Relaxed structures from a DFT study of these cases:
- MoCl5 adsorbed on amorphous Al2O3 with 7.2 F per nm²
- the reaction F* + MoCl5 → Cl* + MoFCl4 on amorphous Al2O3 with 7.2 F per nm²
- the reaction MoCl5 → MoCl4* + Cl* on amorphous Al2O3 with 7.2 F per nm²

They can include metastable forms and reference structures, such as a clean host or a free molecule. Learned potentials proposed many of the starting structures, and made any amorphous part.

A slab (Al36Cl5F8H6MoO53, net moment 1 μB), relaxed in r2SCAN+rVV10 with the first 52 atoms held:
109
Lattice="10.3634 0 0 -0.0736 10.699 0 0 0 30" pbc="T T F"
H 0.559 4.656 6
H 9.607 0.713 6.198
H 5.632 10.403 6.731
O 0.467 5.129 6.828
O 9.748 10.666 6.761
H 9.216 6.821 7.071
O 5.081 10.394 7.52
H 5.85 3.325 7.611
H 1.074 0.032 7.696
O 8.667 6.339 7.703
O 9.895 2.857 7.856
O 7.309 9.059 7.923
O 7.394 1.112 8.008
O 5.21 2.731 8.013
O 2.407 3.369 8.13
Al 9.449 4.684 8.081
Al 1.776 5.05 8.104
O 2.843 6.349 8.106
Al 8.641 10.293 8.097
O 1.708 0.529 8.281
Al 1.059 2.227 8.485
Al 5.694 1.061 8.626
O 7.882 4.029 8.639
O 9.609 8.793 8.656
Al 8.473 2.212 8.85
Al 5.698 9.097 8.78
Al 8.071 7.672 8.858
O 3.776 9.044 9.201
Al 3.864 3.176 9.336
O 0.419 4.942 9.326
O 9.387 0.712 9.424
Al 3.141 7.388 9.432
O 4.031 1.361 9.509
O 6.329 7.542 9.528
Al 2.936 10.63 9.5
O 5.972 10.427 9.972
Al 6.879 4.149 10.114
O 0.801 2.328 10.245
O 5.134 4.168 10.174
Al 10.305 8.272 10.16
O 1.593 7.613 10.329
O 9.011 7.104 10.36
O 7.605 2.534 10.503
O 2.728 4.054 10.619
Al 0.226 0.58 10.739
O 4.096 6.629 10.674
Al 0.954 4.024 10.782
O 1.936 10.629 10.955
O 7.274 5.504 11.122
Al 5.875 6.843 11.183
O 9.971 9.604 11.252
Al 4.009 4.947 11.604
Al 5.958 10.035 11.641
Al 8.883 5.937 11.7
O 10.06 4.585 11.885
Al 1.966 7.234 12.04
Al 8.169 1.82 12.052
O 9.863 1.234 12.308
O 6.361 8.383 12.256
O 7.053 0.505 12.484
O 2.452 5.62 12.515
O 5.204 5.74 12.64
Al 2.652 10.387 12.642
O 4.501 10.53 12.565
O 0.306 7.474 12.67
O 2.804 8.511 12.928
Al 10.089 9.183 12.92
O 8.082 3.163 13.147
O 2.5 1.44 13.28
O 8.614 5.962 13.465
O 0.994 10.197 13.526
O 5.452 2.41 13.594
Al 0.739 1.258 13.746
Al 5.677 0.623 13.782
Al 9.502 4.291 13.761
F 0.356 2.977 13.955
Al 7.049 8.589 14.044
O 8.822 8.597 13.959
Al 3.735 2.333 14.178
Al 2.218 5.223 14.258
Al 9.903 6.961 14.336
Al 6.859 3.247 14.44
Al 5.094 6.014 14.371
O 3.201 3.877 14.522
O 0.505 5.427 14.498
Al 2.744 8.146 14.687
O 3.412 6.518 14.836
O 6.497 10.146 14.802
O 6.427 7.153 14.884
O 6.048 4.713 15.034
F 4.361 0.954 15.088
F 1.046 7.897 15.11
O 8.462 4.199 15.289
F 3.67 9.289 15.397
Al 7.504 5.745 15.538
O 0.629 1.067 15.567
O 7.218 2.072 15.773
F 8.931 6.798 15.861
Al 6.986 0.392 16.344
Al 8.133 3.352 16.901
Cl 8.792 10.199 16.95
F 7.426 5.063 17.228
Mo 0.852 0.969 17.328
Cl -0.02 3.395 17.322
F 5.809 0.135 17.453
Cl 2.858 1.952 17.603
Cl 1.634 9.583 17.598
F 7.641 2.576 18.284
Cl 0.017 1.007 19.431

A slab (Al36Cl5F8H6MoO53, net moment 1 μB), relaxed in r2SCAN+rVV10 with the first 52 atoms held:
109
Lattice="10.3634 0 0 -0.0736 10.699 0 0 0 30" pbc="T T F"
H 0.559 4.656 6
H 9.607 0.713 6.198
H 5.632 10.403 6.731
O 0.467 5.129 6.828
O 9.748 10.666 6.761
H 9.216 6.821 7.071
O 5.081 10.394 7.52
H 5.85 3.325 7.611
H 1.074 0.032 7.696
O 8.667 6.339 7.703
O 9.895 2.857 7.856
O 7.309 9.059 7.923
O 7.394 1.112 8.008
O 5.21 2.731 8.013
O 2.407 3.369 8.13
Al 9.449 4.684 8.081
Al 1.776 5.05 8.104
O 2.843 6.349 8.106
Al 8.641 10.293 8.097
O 1.708 0.529 8.281
Al 1.059 2.227 8.485
Al 5.694 1.061 8.626
O 7.882 4.029 8.639
O 9.609 8.793 8.656
Al 8.473 2.212 8.85
Al 5.698 9.097 8.78
Al 8.071 7.672 8.858
O 3.776 9.044 9.201
Al 3.864 3.176 9.336
O 0.419 4.942 9.326
O 9.387 0.712 9.424
Al 3.141 7.388 9.432
O 4.031 1.361 9.509
O 6.329 7.542 9.528
Al 2.936 10.63 9.5
O 5.972 10.427 9.972
Al 6.879 4.149 10.114
O 0.801 2.328 10.245
O 5.134 4.168 10.174
Al 10.305 8.272 10.16
O 1.593 7.613 10.329
O 9.011 7.104 10.36
O 7.605 2.534 10.503
O 2.728 4.054 10.619
Al 0.226 0.58 10.739
O 4.096 6.629 10.674
Al 0.954 4.024 10.782
O 1.936 10.629 10.955
O 7.274 5.504 11.122
Al 5.875 6.843 11.183
O 9.971 9.604 11.252
Al 4.009 4.947 11.604
Al 8.864 5.956 11.699
Al 5.95 10.051 11.658
O 10.052 4.644 11.848
Al 8.171 1.815 12.046
Al 1.984 7.278 12.048
O 6.352 8.352 12.208
O 9.86 1.236 12.294
O 7.108 0.467 12.501
O 2.459 5.659 12.499
O 5.213 5.709 12.643
Al 2.688 10.414 12.639
O 4.525 10.557 12.59
O 0.325 7.514 12.69
Al 10.079 9.229 12.935
O 2.814 8.545 12.979
O 2.51 1.485 13.149
O 8.135 3.175 13.148
O 5.411 2.462 13.335
O 8.624 5.937 13.503
F 0.558 3.1 13.604
O 0.982 10.257 13.559
Al 0.78 1.33 13.656
Al 9.584 4.289 13.692
Al 5.793 0.689 13.845
O 8.794 8.579 13.926
Al 3.764 2.376 13.991
Al 7.007 8.451 13.959
Al 2.266 5.251 14.229
Al 6.816 3.111 14.339
Al 9.96 6.982 14.33
O 3.377 3.972 14.41
Al 5.094 5.852 14.389
O 0.557 5.442 14.478
Al 2.763 8.161 14.735
O 6.278 9.854 14.745
O 6.447 7.016 14.834
O 3.451 6.533 14.854
F 4.314 1.053 15.014
O 6.187 4.598 15.027
F 1.048 7.912 15.146
O 6.905 1.564 15.166
O 8.722 4.137 15.317
Al 7.621 5.68 15.359
F 3.39 9.35 15.662
F 8.98 6.797 15.829
Cl 0.822 1.64 15.892
Al 6.861 0.131 16.166
Cl 8.73 10.044 16.782
Al 9.055 4.032 17.023
F 7.687 5.156 17.222
F 5.95 0.197 17.529
F 0.051 4.713 17.641
O 8.895 2.378 17.676
Cl 1.092 10.212 18.335
Mo 9.88 1.071 18.412
Cl 0.743 2.432 19.719
Cl 8.598 0.305 20.061

A slab (Al36Cl5F8H6MoO53, net moment 1 μB), relaxed in r2SCAN+rVV10 with the first 52 atoms held:
109
Lattice="10.3634 0 0 -0.0736 10.699 0 0 0 30" pbc="T T F"
H 0.559 4.656 6
H 9.607 0.713 6.198
H 5.632 10.403 6.731
O 0.467 5.129 6.828
O 9.748 10.666 6.761
H 9.216 6.821 7.071
O 5.081 10.394 7.52
H 5.85 3.325 7.611
H 1.074 0.032 7.696
O 8.667 6.339 7.703
O 9.895 2.857 7.856
O 7.309 9.059 7.923
O 7.394 1.112 8.008
O 5.21 2.731 8.013
O 2.407 3.369 8.13
Al 9.449 4.684 8.081
Al 1.776 5.05 8.104
O 2.843 6.349 8.106
Al 8.641 10.293 8.097
O 1.708 0.529 8.281
Al 1.059 2.227 8.485
Al 5.694 1.061 8.626
O 7.882 4.029 8.639
O 9.609 8.793 8.656
Al 8.473 2.212 8.85
Al 5.698 9.097 8.78
Al 8.071 7.672 8.858
O 3.776 9.044 9.201
Al 3.864 3.176 9.336
O 0.419 4.942 9.326
O 9.387 0.712 9.424
Al 3.141 7.388 9.432
O 4.031 1.361 9.509
O 6.329 7.542 9.528
Al 2.936 10.63 9.5
O 5.972 10.427 9.972
Al 6.879 4.149 10.114
O 0.801 2.328 10.245
O 5.134 4.168 10.174
Al 10.305 8.272 10.16
O 1.593 7.613 10.329
O 9.011 7.104 10.36
O 7.605 2.534 10.503
O 2.728 4.054 10.619
Al 0.226 0.58 10.739
O 4.096 6.629 10.674
Al 0.954 4.024 10.782
O 1.936 10.629 10.955
O 7.274 5.504 11.122
Al 5.875 6.843 11.183
O 9.971 9.604 11.252
Al 4.009 4.947 11.604
Al 8.881 5.93 11.7
Al 5.888 10.101 11.68
O 10.067 4.585 11.891
Al 1.999 7.238 12.037
Al 8.129 1.853 12.051
O 9.807 1.27 12.232
O 6.337 8.389 12.205
O 7.006 0.572 12.473
O 2.487 5.627 12.533
O 5.215 5.716 12.647
O 0.32 7.441 12.649
Al 2.599 10.435 12.688
O 4.46 10.563 12.663
Al 10.086 9.138 12.9
O 2.777 8.533 12.971
O 8.04 3.244 13.128
O 2.288 1.437 13.332
O 5.211 2.514 13.319
O 8.623 5.914 13.502
O 0.906 10.181 13.591
Al 9.521 4.293 13.735
Al 0.439 1.193 13.756
Al 5.743 0.715 13.926
Al 7.062 8.485 13.934
O 8.842 8.532 13.939
F 0.365 2.981 14.004
Al 3.604 2.335 14.066
Al 6.629 3.198 14.221
Al 2.261 5.226 14.275
Al 9.957 6.942 14.315
Al 5.149 5.972 14.383
O 0.548 5.419 14.471
O 3.186 3.867 14.619
Al 2.746 8.138 14.71
O 6.616 10.002 14.687
O 6.487 7.08 14.804
O 3.47 6.53 14.852
O 6.154 4.665 15.04
F 4.27 1.027 15.057
O 9.496 1.108 15.058
O 6.812 1.69 15.079
F 1.051 7.867 15.141
O 8.683 4.085 15.436
Al 7.619 5.668 15.5
F 3.351 9.337 15.647
Al 7.89 0.392 15.651
F 9.04 6.752 15.826
Al 9.372 2.601 16.142
F 8.14 9.776 16.785
F 0.44 2.879 16.913
F 8.267 1.661 17.11
Cl 5.52 8.89 17.616
Cl 7.085 6.044 17.695
Cl 9.647 7.991 18.49
Mo 7.497 8.573 18.587
Cl 7.711 10.548 19.616
Cl 6.884 7.582 20.49

A slab (Al36Cl5F8H6MoO53, net moment 1 μB), relaxed in r2SCAN+rVV10 with the first 52 atoms held:
109
Lattice="10.3634 0 0 -0.0736 10.699 0 0 0 30" pbc="T T F"
H 0.559 4.656 6
H 9.607 0.713 6.198
H 5.632 10.403 6.731
O 0.467 5.129 6.828
O 9.748 10.666 6.761
H 9.216 6.821 7.071
O 5.081 10.394 7.52
H 5.85 3.325 7.611
H 1.074 0.032 7.696
O 8.667 6.339 7.703
O 9.895 2.857 7.856
O 7.309 9.059 7.923
O 7.394 1.112 8.008
O 5.21 2.731 8.013
O 2.407 3.369 8.13
Al 9.449 4.684 8.081
Al 1.776 5.05 8.104
O 2.843 6.349 8.106
Al 8.641 10.293 8.097
O 1.708 0.529 8.281
Al 1.059 2.227 8.485
Al 5.694 1.061 8.626
O 7.882 4.029 8.639
O 9.609 8.793 8.656
Al 8.473 2.212 8.85
Al 5.698 9.097 8.78
Al 8.071 7.672 8.858
O 3.776 9.044 9.201
Al 3.864 3.176 9.336
O 0.419 4.942 9.326
O 9.387 0.712 9.424
Al 3.141 7.388 9.432
O 4.031 1.361 9.509
O 6.329 7.542 9.528
Al 2.936 10.63 9.5
O 5.972 10.427 9.972
Al 6.879 4.149 10.114
O 0.801 2.328 10.245
O 5.134 4.168 10.174
Al 10.305 8.272 10.16
O 1.593 7.613 10.329
O 9.011 7.104 10.36
O 7.605 2.534 10.503
O 2.728 4.054 10.619
Al 0.226 0.58 10.739
O 4.096 6.629 10.674
Al 0.954 4.024 10.782
O 1.936 10.629 10.955
O 7.274 5.504 11.122
Al 5.875 6.843 11.183
O 9.971 9.604 11.252
Al 4.009 4.947 11.604
Al 8.876 5.945 11.709
Al 5.893 10.091 11.683
O 10.068 4.608 11.888
Al 8.132 1.842 12.044
Al 1.988 7.236 12.042
O 9.81 1.266 12.227
O 6.341 8.376 12.216
O 7.012 0.562 12.472
O 2.486 5.625 12.533
O 5.217 5.715 12.639
O 0.308 7.435 12.655
Al 2.601 10.431 12.683
O 4.459 10.551 12.66
Al 10.078 9.139 12.904
O 2.77 8.529 12.978
O 8.05 3.241 13.108
O 2.3 1.43 13.327
O 5.213 2.497 13.306
O 8.612 5.906 13.53
O 0.904 10.182 13.589
Al 9.55 4.282 13.712
Al 0.45 1.203 13.75
Al 5.746 0.693 13.937
F 0.424 3.006 13.922
O 8.841 8.518 13.946
Al 7.058 8.485 13.965
Al 3.613 2.329 14.058
Al 6.637 3.169 14.193
Al 2.263 5.221 14.271
Al 5.149 5.955 14.37
Al 9.962 6.957 14.35
O 0.555 5.434 14.474
O 3.206 3.869 14.614
Al 2.757 8.138 14.716
O 6.594 9.995 14.688
O 3.477 6.524 14.848
O 6.487 7.057 14.829
O 9.524 1.172 15.047
O 6.174 4.647 14.994
F 4.267 1.026 15.061
O 6.817 1.684 15.076
F 1.062 7.876 15.153
O 8.73 4.086 15.394
Al 7.668 5.634 15.361
Al 7.922 0.414 15.665
F 3.429 9.283 15.675
F 9.012 6.74 15.857
Al 9.427 2.634 16.148
F 0.534 2.951 16.838
F 8.205 9.909 16.768
F 8.299 1.799 17.134
Cl 4.089 4.901 17.644
Cl 5.759 8.442 17.665
Cl 7.247 5.551 17.756
Mo 5.196 6.561 18.621
Cl 3.29 7.393 19.523
Cl 6.061 6.147 20.632

A slab (Al36Cl5F8H6MoO53, net moment 1 μB), relaxed in r2SCAN+rVV10 with the first 52 atoms held:
109
Lattice="10.3634 0 0 -0.0736 10.699 0 0 0 30" pbc="T T F"
H 0.559 4.656 6
H 9.607 0.713 6.198
H 5.632 10.403 6.731
O 0.467 5.129 6.828
O 9.748 10.666 6.761
H 9.216 6.821 7.071
O 5.081 10.394 7.52
H 5.85 3.325 7.611
H 1.074 0.032 7.696
O 8.667 6.339 7.703
O 9.895 2.857 7.856
O 7.309 9.059 7.923
O 7.394 1.112 8.008
O 5.21 2.731 8.013
O 2.407 3.369 8.13
Al 9.449 4.684 8.081
Al 1.776 5.05 8.104
O 2.843 6.349 8.106
Al 8.641 10.293 8.097
O 1.708 0.529 8.281
Al 1.059 2.227 8.485
Al 5.694 1.061 8.626
O 7.882 4.029 8.639
O 9.609 8.793 8.656
Al 8.473 2.212 8.85
Al 5.698 9.097 8.78
Al 8.071 7.672 8.858
O 3.776 9.044 9.201
Al 3.864 3.176 9.336
O 0.419 4.942 9.326
O 9.387 0.712 9.424
Al 3.141 7.388 9.432
O 4.031 1.361 9.509
O 6.329 7.542 9.528
Al 2.936 10.63 9.5
O 5.972 10.427 9.972
Al 6.879 4.149 10.114
O 0.801 2.328 10.245
O 5.134 4.168 10.174
Al 10.305 8.272 10.16
O 1.593 7.613 10.329
O 9.011 7.104 10.36
O 7.605 2.534 10.503
O 2.728 4.054 10.619
Al 0.226 0.58 10.739
O 4.096 6.629 10.674
Al 0.954 4.024 10.782
O 1.936 10.629 10.955
O 7.274 5.504 11.122
Al 5.875 6.843 11.183
O 9.971 9.604 11.252
Al 4.009 4.947 11.604
Al 8.884 5.923 11.702
Al 5.925 10.09 11.673
O 10.063 4.568 11.905
Al 1.995 7.274 12.04
Al 8.138 1.853 12.067
O 6.331 8.377 12.194
O 9.831 1.276 12.251
O 7.055 0.531 12.51
O 2.456 5.659 12.496
O 5.215 5.715 12.638
O 4.491 10.569 12.626
O 0.323 7.478 12.665
Al 2.656 10.426 12.652
Al 10.082 9.178 12.915
O 2.812 8.543 12.969
O 2.381 1.5 13.238
O 8.082 3.192 13.213
O 5.309 2.469 13.332
O 8.617 5.929 13.493
O 0.984 10.215 13.514
Al 0.621 1.247 13.654
Al 9.541 4.277 13.788
Al 5.728 0.703 13.905
Al 7.013 8.44 13.92
O 8.794 8.55 13.893
Al 3.674 2.383 14.038
F 0.354 2.936 14.04
Al 2.258 5.276 14.237
Al 6.684 3.149 14.309
Al 9.945 6.968 14.316
O 3.4 4.023 14.369
Al 5.057 5.865 14.382
O 0.551 5.434 14.473
Al 2.742 8.175 14.725
O 6.46 9.911 14.714
O 6.406 7.043 14.81
O 3.429 6.556 14.858
F 4.251 1.042 15.024
O 6.153 4.634 15.05
F 1.028 7.918 15.12
O 6.777 1.65 15.191
O 8.736 4.269 15.434
Al 7.568 5.731 15.394
Cl 9.65 0.562 15.503
F 3.378 9.38 15.624
F 8.942 6.882 15.798
Al 7.469 0.22 15.86
Cl 1.747 2.514 16.729
Al 9.174 4.458 17.119
F 7.649 5.379 17.262
F 7.383 10.462 17.431
F 0.067 5.397 17.614
O 9.347 2.911 17.965
Cl 0.759 10.657 18.529
Mo 0.399 2.156 18.741
Cl 1.944 3.385 19.802
Cl 9.707 1.754 20.725

A slab (Al36Cl5F8H6MoO53, net moment 1 μB), relaxed in r2SCAN+rVV10 with the first 52 atoms held:
109
Lattice="10.3634 0 0 -0.0736 10.699 0 0 0 30" pbc="T T F"
H 0.559 4.656 6
H 9.607 0.713 6.198
H 5.632 10.403 6.731
O 0.467 5.129 6.828
O 9.748 10.666 6.761
H 9.216 6.821 7.071
O 5.081 10.394 7.52
H 5.85 3.325 7.611
H 1.074 0.032 7.696
O 8.667 6.339 7.703
O 9.895 2.857 7.856
O 7.309 9.059 7.923
O 7.394 1.112 8.008
O 5.21 2.731 8.013
O 2.407 3.369 8.13
Al 9.449 4.684 8.081
Al 1.776 5.05 8.104
O 2.843 6.349 8.106
Al 8.641 10.293 8.097
O 1.708 0.529 8.281
Al 1.059 2.227 8.485
Al 5.694 1.061 8.626
O 7.882 4.029 8.639
O 9.609 8.793 8.656
Al 8.473 2.212 8.85
Al 5.698 9.097 8.78
Al 8.071 7.672 8.858
O 3.776 9.044 9.201
Al 3.864 3.176 9.336
O 0.419 4.942 9.326
O 9.387 0.712 9.424
Al 3.141 7.388 9.432
O 4.031 1.361 9.509
O 6.329 7.542 9.528
Al 2.936 10.63 9.5
O 5.972 10.427 9.972
Al 6.879 4.149 10.114
O 0.801 2.328 10.245
O 5.134 4.168 10.174
Al 10.305 8.272 10.16
O 1.593 7.613 10.329
O 9.011 7.104 10.36
O 7.605 2.534 10.503
O 2.728 4.054 10.619
Al 0.226 0.58 10.739
O 4.096 6.629 10.674
Al 0.954 4.024 10.782
O 1.936 10.629 10.955
O 7.274 5.504 11.122
Al 5.875 6.843 11.183
O 9.971 9.604 11.252
Al 4.009 4.947 11.604
Al 8.878 5.943 11.697
Al 5.903 10.091 11.685
O 10.064 4.601 11.877
Al 8.137 1.846 12.04
Al 1.988 7.244 12.043
O 9.812 1.26 12.239
O 6.348 8.367 12.205
O 7.026 0.561 12.477
O 2.479 5.632 12.522
O 5.215 5.71 12.646
O 0.311 7.45 12.658
Al 2.604 10.427 12.693
O 4.469 10.549 12.666
Al 10.083 9.141 12.905
O 2.77 8.534 12.979
O 8.057 3.236 13.113
O 2.311 1.428 13.346
O 5.248 2.465 13.333
O 8.629 5.937 13.494
O 0.897 10.191 13.598
Al 9.537 4.312 13.697
Al 0.459 1.21 13.761
Al 5.741 0.691 13.938
F 0.396 3.004 13.918
Al 7.058 8.42 13.937
O 8.845 8.551 13.973
Al 3.632 2.328 14.069
Al 6.668 3.154 14.219
Al 2.268 5.23 14.264
Al 9.958 6.95 14.347
Al 5.144 5.92 14.39
O 0.558 5.43 14.466
O 3.25 3.893 14.556
O 6.612 9.953 14.64
Al 2.767 8.134 14.723
O 6.485 7.029 14.837
O 3.475 6.519 14.851
O 6.174 4.616 15.012
F 4.291 1.033 15.082
O 9.513 1.173 15.097
O 6.867 1.659 15.108
F 1.065 7.873 15.15
O 8.742 4.109 15.382
Al 7.925 0.303 15.496
Al 7.631 5.621 15.496
F 3.424 9.328 15.625
F 9.014 6.741 15.856
Al 9.512 2.693 16.117
F 0.709 2.921 16.626
F 8.116 10.291 16.96
F 8.471 2.383 17.459
Cl 7.059 5.668 17.719
Cl 5.657 2.771 17.932
Mo 7.448 3.486 19.067
Cl 9.52 4.337 19.266
Cl 7.789 1.628 20.271
Cl 6.443 4.559 20.746

A slab (Al36F8H6O53), relaxed in r2SCAN+rVV10 with the first 52 atoms held:
103
Lattice="10.3634 0 0 -0.0736 10.699 0 0 0 30" pbc="T T F"
H 0.559 4.656 6
H 9.607 0.713 6.198
H 5.632 10.403 6.731
O 0.467 5.129 6.828
O 9.748 10.666 6.761
H 9.216 6.821 7.071
O 5.081 10.394 7.52
H 5.85 3.325 7.611
H 1.074 0.032 7.696
O 8.667 6.339 7.703
O 9.895 2.857 7.856
O 7.309 9.059 7.923
O 7.394 1.112 8.008
O 5.21 2.731 8.013
O 2.407 3.369 8.13
Al 9.449 4.684 8.081
Al 1.776 5.05 8.104
O 2.843 6.349 8.106
Al 8.641 10.293 8.097
O 1.708 0.529 8.281
Al 1.059 2.227 8.485
Al 5.694 1.061 8.626
O 7.882 4.029 8.639
O 9.609 8.793 8.656
Al 8.473 2.212 8.85
Al 5.698 9.097 8.78
Al 8.071 7.672 8.858
O 3.776 9.044 9.201
Al 3.864 3.176 9.336
O 0.419 4.942 9.326
O 9.387 0.712 9.424
Al 3.141 7.388 9.432
O 4.031 1.361 9.509
O 6.329 7.542 9.528
Al 2.936 10.63 9.5
O 5.972 10.427 9.972
Al 6.879 4.149 10.114
O 0.801 2.328 10.245
O 5.134 4.168 10.174
Al 10.305 8.272 10.16
O 1.593 7.613 10.329
O 9.011 7.104 10.36
O 7.605 2.534 10.503
O 2.728 4.054 10.619
Al 0.226 0.58 10.739
O 4.096 6.629 10.674
Al 0.954 4.024 10.782
O 1.936 10.629 10.955
O 7.274 5.504 11.122
Al 5.875 6.843 11.183
O 9.971 9.604 11.252
Al 4.009 4.947 11.604
Al 8.882 5.922 11.69
Al 5.92 10.093 11.655
O 10.06 4.541 11.927
Al 8.049 1.914 12.08
Al 1.983 7.259 12.059
O 9.735 1.315 12.21
O 6.382 8.472 12.283
O 6.904 0.645 12.502
O 2.473 5.645 12.566
O 5.207 5.943 12.637
Al 2.616 10.478 12.637
O 4.441 10.582 12.566
O 0.326 7.52 12.703
O 2.268 1.648 12.923
O 4.762 3.333 12.884
Al 10.105 9.21 12.941
O 2.717 8.608 12.981
O 7.878 3.336 13.092
Al 0.621 1.406 13.447
O 8.594 6.022 13.433
O 0.895 10.378 13.608
Al 3.45 2.609 13.813
Al 9.408 4.345 13.813
Al 5.601 0.591 13.884
Al 6.283 3.488 13.902
O 8.844 8.661 14.002
Al 7.065 8.654 14.088
F 0.019 2.772 14.279
Al 2.17 5.275 14.321
Al 5.109 6.216 14.353
Al 9.852 6.994 14.352
O 0.453 5.468 14.485
F 3.99 1.14 14.641
Al 2.684 8.207 14.734
O 6.225 1.981 14.785
O 2.74 3.768 14.787
O 3.398 6.59 14.853
O 6.5 10.159 14.865
O 5.987 4.83 14.982
O 6.448 7.236 14.954
F 0.997 7.956 15.171
O 8.567 4.313 15.37
F 3.427 9.43 15.526
Al 7.463 5.721 15.622
F 8.875 6.849 15.879
Al 6.81 0.974 16.166
O 8.097 1.885 16.784
Al 8.538 3.524 16.947
F 5.649 0.502 17.234
F 7.361 4.993 17.284
F 9.8 3.876 17.941

A slab (Al36ClF7H6O53), relaxed in r2SCAN+rVV10 with the first 52 atoms held:
103
Lattice="10.3634 0 0 -0.0736 10.699 0 0 0 30" pbc="T T F"
H 0.559 4.656 6
H 9.607 0.713 6.198
H 5.632 10.403 6.731
O 0.467 5.129 6.828
O 9.748 10.666 6.761
H 9.216 6.821 7.071
O 5.081 10.394 7.52
H 5.85 3.325 7.611
H 1.074 0.032 7.696
O 8.667 6.339 7.703
O 9.895 2.857 7.856
O 7.309 9.059 7.923
O 7.394 1.112 8.008
O 5.21 2.731 8.013
O 2.407 3.369 8.13
Al 9.449 4.684 8.081
Al 1.776 5.05 8.104
O 2.843 6.349 8.106
Al 8.641 10.293 8.097
O 1.708 0.529 8.281
Al 1.059 2.227 8.485
Al 5.694 1.061 8.626
O 7.882 4.029 8.639
O 9.609 8.793 8.656
Al 8.473 2.212 8.85
Al 5.698 9.097 8.78
Al 8.071 7.672 8.858
O 3.776 9.044 9.201
Al 3.864 3.176 9.336
O 0.419 4.942 9.326
O 9.387 0.712 9.424
Al 3.141 7.388 9.432
O 4.031 1.361 9.509
O 6.329 7.542 9.528
Al 2.936 10.63 9.5
O 5.972 10.427 9.972
Al 6.879 4.149 10.114
O 0.801 2.328 10.245
O 5.134 4.168 10.174
Al 10.305 8.272 10.16
O 1.593 7.613 10.329
O 9.011 7.104 10.36
O 7.605 2.534 10.503
O 2.728 4.054 10.619
Al 0.226 0.58 10.739
O 4.096 6.629 10.674
Al 0.954 4.024 10.782
O 1.936 10.629 10.955
O 7.274 5.504 11.122
Al 5.875 6.843 11.183
O 9.971 9.604 11.252
Al 4.009 4.947 11.604
Al 8.881 5.929 11.709
Al 5.91 10.104 11.656
O 10.08 4.599 11.918
Al 1.993 7.235 12.048
Al 8.09 1.905 12.072
O 9.755 1.276 12.238
O 6.372 8.486 12.294
O 6.938 0.62 12.492
O 2.489 5.63 12.581
O 5.214 5.935 12.63
Al 2.605 10.463 12.638
O 4.452 10.603 12.614
O 0.329 7.489 12.694
O 4.754 3.31 12.869
O 2.781 8.564 12.937
Al 10.11 9.181 12.917
O 7.93 3.374 13.038
O 2.25 1.57 13.089
O 8.581 6.002 13.489
O 0.971 10.256 13.538
Al 0.545 1.29 13.612
Al 3.44 2.615 13.843
Al 6.309 3.537 13.798
Al 9.445 4.342 13.837
Al 5.632 0.628 13.887
O 8.843 8.631 13.968
F 0.192 2.943 14.071
Al 7.078 8.676 14.07
Al 2.187 5.285 14.34
Al 5.105 6.232 14.344
Al 9.881 7.006 14.358
O 0.473 5.495 14.518
O 6.44 2.007 14.644
F 4.151 1.255 14.742
Al 2.695 8.227 14.69
O 2.827 3.816 14.835
O 6.025 4.846 14.913
O 3.41 6.616 14.863
O 6.441 7.271 14.926
O 6.575 10.221 14.919
F 1.017 7.979 15.165
O 8.574 4.259 15.418
Cl 9.609 0.639 15.483
Al 7.509 5.753 15.494
F 3.443 9.473 15.462
Al 7.409 1.073 15.767
F 8.897 6.867 15.873
O 7.543 2.089 17.108
Al 8.283 3.641 17.071
F 7.267 5.183 17.214
F 9.526 3.889 18.122
